Computed values

At the HSE06 ΔSCF on r²SCAN+rVV10 geometries level, a C atom (bonded to 3 H and N; one of 6 alike) of intact adsorbed HfCp(NMe2)3 on (-111)-oriented monoclinic ZrO2 after surface hydroxylation (4.5 × 10¹⁴ OH/cm² in bridging sites) (θ = 0.75 nm⁻²) (remark: its lab check passed, but had no case like this; partly dissociated, with a bond stretched by over 18%; at best metastable, as a reacted form is lower; a bond of the surface opens) shows a core-level C 1s binding energy (from the vacuum level of the adsorbate-free surface, calibrated to one measured line) of 289.65 eV. At the DFT (PBEsol) level, the band of the O-H stretch of weakly hydrogen-bonded OH bonded to Si (mixed with the O-H stretch of hydrogen-bonded OH bonded to Si; one mode per cell) at the reacting site before the step O-H* + O-Si(nPr)Cl2* → (O)2Si(nPr)Cl* + HCl (earlier: Si(nPr)Cl3 binds at O-H and loses Cl as HCl) on a-SiO2 surface at a coverage of 4.1 OH/nm² (lateral cell size 1.5 nm²) (remark: not checked against measurements; one small patch, and a learned potential made the glass) shows an infrared intensity (per cell, field normal to the surface) of 2.6 km/mol. At the r²SCAN+rVV10 level, a Pca2_1 Hf0.5Zr0.5O2 (010) slab in vacuum (2 cation layers) (c-axis polarization, alternating hafnium and zirconium planes, uncovered surfaces) (remark: not checked against measurements; it may have no barrier to the lower form; only metastable) shows a surface stress along the cell's 5.06 Å edge (positive if tensile) of -3.79 N/m, a surface stress perpendicular to the cell's 5.06 Å edge (positive if tensile) of -0.11 N/m and a magnitude of the shear surface stress along the cell's 5.06 Å edge of 0.09 N/m. According to r²SCAN+rVV10, ZrO2:(La,Mo) in the polar Pca2₁ phase, on 12.5% and 6.25% of cation sites respectively (σ = 0, Zr26La4Mo2O64 SQS (one configuration), homogeneous P reversal through P4_2/nmc) (remark: not checked against measurements; the path passes a structure below both polar states; probably an upper bound; the tetragonal structure is distorted) has a switching barrier of 6.9 meV per formula unit. According to B3LYP-D4/C-PCM, the third intermediate in the aqueous cleavage of the Si-O bond of Si(C6H5)(OH)2-OSiH3 (a cluster model of a low-k film or a silane's monolayer) by HF with H3O⁺ (3 further explicit waters, etchant at 1 mol/L, its parts already together, associative path; at this point: adduct) has a Si-O distance (bond to the leaving group) of 1.994 Å, a Si-F distance (new bond) of 1.691 Å and an angle between the new bond and the bond to the leaving group of 174 degrees. At the HSE06 (partly with r²SCAN force constants) + T-matrix level, carbon-site gadolinium (Gd_C) in β-SiC (q = +3, Gd displaced from the lattice site after relaxation) (remark: not checked against measurements; the defect's scattering is probably a little low; a charged defect's resonance can depend on the cell's size; from a small supercell, whose images affect the defect strongly) shows a lowest resonant phonon-scattering frequency (sharp or broad, from the scattering phase shifts) of 1.9 THz. According to rev-vdW-DF2, solid Mg(thf)(C5H5)2 (molecular crystal, space group C2/c, 2 formula units per primitive cell) has a mean Mg-O bond length of 2.088 Å, a mean Mg-C bond length of 2.436 Å, a shortest intermolecular C-H contact of 2.62 Å, a shortest intermolecular H-H contact of 2.22 Å and a shortest intermolecular C-C contact of 3.51 Å. At the r²SCAN+rVV10 level, an O atom (in C6H14O2Ti; bonded to C and Ti, and to Hf of the surface) of the adsorbed product of the step O-H* + O-Ti(OiPr)3* → (O)2Ti(OiPr)2* + iPrOH (earlier: Ti(OiPr)4 binds at O-H and loses OiPr as iPrOH) on hydroxylated monoclinic HfO2(-111) surface (2.3 terminal OH/nm², 2.3 bridging OH/nm²) (θ = 0.76 nm⁻²) (remark: the product may have lower forms) shows a bond length O-C of 1.45 Å, a bond length O-Ti of 2.01 Å, a bond length O-Hf (to the surface) of 2.18 Å and a height above the adsorbate-free surface's top heavy atom of 0.4 Å. According to rev-vdW-DF2, SiH3SiHSiH3 on the Si-terminated CoSi2(111) surface with a precoverage of 3.4 EtCp per nm² (simulation cell of 1.49 nm² in the surface plane) (remark: an adsorbate has partly split; the layer has a lower arrangement that the search missed) has a shortest bond from adsorbate Si to surface Si of 2.33 Å, a shortest bond from adsorbate Si to surface Co of 2.25 Å, a shortest bond from adsorbate H to surface Co of 1.51 Å, a longest Si-H bond length within the adsorbate of 1.89 Å and a longest Si-Si bond length within the adsorbate of 2.69 Å. According to rev-vdW-DF2, the reaction Sc(N(CH3)2)3* → Sc(CH3NCH2)(N(CH3)2)2* + H* on Sc/Si-terminated ScSi(010) (axes c < a < b) (remark: this method missed its lab check; the barrier may be too low, as DFT didn't follow the whole path) has an activation barrier from the adsorbed reactant of 0.78 eV and an energy of the transition state relative to the gas-phase reactant of -3.04 eV. According to DFT (r2SCAN), near-interfacial V_O defect containing 2 added F atoms, a-SiO2 on a-InGaZnO4 (within non-crystalline SiO2, 0.3 Å from interface no. 1) (remark: one site in one model; a nearby site is lower; a lower state of another sort isn't counted; its depth differs with its charge; not checked against measurements) has a binding energy (positive if bound) relative to 2 free F atoms (Fermi level at mid-gap of amorphous InGaZnO4) of 8.23 eV and a binding energy (positive if bound) relative to 2 free F atoms (Fermi level at the CBM of amorphous InGaZnO4) of 9.74 eV. According to TASK on r²SCAN geometries, Zn2SnO4 (P4122) with 12.5% of the Zn sites occupied by Ge (3.1×10²¹ cm⁻³) (neutral impurity under periodic boundary conditions, site surrounded by 4 O, site-symmetry group 2, cell held at the undoped r2SCAN lattice, without spin-orbit coupling) (remark: not checked against measurements; another form is close in energy, and other methods may prefer it) has a shift on doping of the lowest level into which the valence band edge splits of -0.042 eV, a spectral weight of the lowest level into which the valence band edge splits of 44 %, a shift on doping of the second-lowest level into which the valence band edge splits of 0.009 eV and a spectral weight of the second-lowest level into which the valence band edge splits of 46 %. According to r²SCAN+rVV10, the band of the bend of OH bonded to Ga and In (the higher in wavenumber of 2 such; one mode per cell) at the reacting site after the step O-H* + HfCl4 → O-HfCl3* + HCl on a-InGaZnO4 surface at a coverage of 6.9 OH/nm² (lateral cell size 1.2 nm²) (remark: such values missed their lab check in r2SCAN+rVV10; one small patch, and a learned potential made the glass; the product may have lower forms) has a harmonic wavenumber of 1105 cm-1 and a harmonic wavenumber with D in place of H of 813 cm-1. At the PBEsol ΔSCF on r²SCAN+rVV10 geometries level, an N atom (in C2H6N; bonded to 2 C, and to Ti of the surface) of the adsorbed product of the step ZrCp(NMe2)3 → Zr(C5H5)(NMe2)2* + NMe2* on pristine TiN (100) facet (θ = 0.86 nm⁻²) (remark: its lab check passed, but had no case like this; the program warned about the relaxation's electronic state; the product may have lower forms; the hole is probably overscreened in this small cell) shows a core-level N 1s binding energy (from the Fermi level, calibrated to one measured line) of 398.03 eV and a core-level N 1s binding-energy shift (relative to the substrate's own line) of 0.60 eV. According to RPBE ΔSCF on r²SCAN+rVV10 geometries, a Si atom (in SiH; bonded to H, and to 3 Pd of the surface) of the adsorbed product of the step SiH4 → SiH3* + H* on bare Pd(111) (coverage 0.95 per nm²) (remark: not checked against measurements; the product may have lower forms) has a core-level Si 2p3/2 binding-energy shift (relative to Si bonded to 4 H in gaseous SiH4, after adding the adsorbate-free surface's work function) of -2.13 eV. According to hybrid DFT (HSE06), yttrium-site aluminum (Al_Y) in cubic Y2O3 (Ia-3) (charge -1, spin 1/2, on the Y site with 6 O at a mean 2.28 Å, about C1 symmetry, nucleus: Y with 6 O at 2.22 to 2.47 Å, 3.77 Å from the atom with the most spin) (remark: hardly checked against measurements for such a metal; the orbital term is left out, and may be large; the isotropic part lacks core polarization) has an isotropic ⁸⁹Y hyperfine coupling a of -49.1 MHz and an axial ⁸⁹Y hyperfine coupling b (A∥ = a + 2b) of -4.29 MHz.